Computed values

RbPu3F10 [C2/m, monoclinic] | r2SCAN+U | theoretical electronic band gap 1.68 eV
CaMgRh [P-62m, hexagonal] | DFT-r2SCAN | theoretical electronic band gap 0.00 eV
RbCrV2O7 [P2/c, monoclinic] | DFT-HSE06 | theoretical electronic band gap 3.12 eV
Ba3Bi(BO3)3 [R-3] | DFT-r2SCAN | theoretical electronic band gap 3.82 eV
SrY(BO3)2 [R-3] | DFT-HSE06 | theoretical electronic band gap 0.00 eV
Sr2Ta2O7 [Cmc21, orthorhombic] | GW (G0W0 from r2SCAN) | theoretical electronic band gap 5.09 eV [measured: Sr2Ta2O7 (Cmcm): band gap = 4.5 eV]
Sr2ZrO4 [Pbam] | DFT-HSE06 | theoretical electronic band gap 5.11 eV
Ba4PSe2Br [P2/m, monoclinic] | DFT-HSE06 | theoretical electronic band gap 1.18 eV
W2SeS3 [P-6m2, hexagonal] | DFT-HSE06 | theoretical electronic band gap 1.43 eV
Ca2VO4 [Pbam, orthorhombic] | GW (G0W0 from r2SCAN) | theoretical electronic band gap 2.31 eV
Cs2BaI4 [C2/m, monoclinic] | DFT-HSE06 | theoretical electronic band gap 4.26 eV
SrY2TiN4 [Cmcm, orthorhombic] | DFT-HSE06 | theoretical electronic band gap 2.31 eV
MgZr2Se4 [P2/m] | DFT-HSE06 | theoretical electronic band gap 0.00 eV
Fe4Te3S [P4mm, tetragonal] | DFT-HSE06 | theoretical electronic band gap 1.01 eV
Ti6MoAl [R-3m, rhombohedral] | DFT-r2SCAN | theoretical electronic band gap 0.00 eV
Y4AgBiS8 [R3m, rhombohedral] | DFT-HSE06 | theoretical electronic band gap 2.79 eV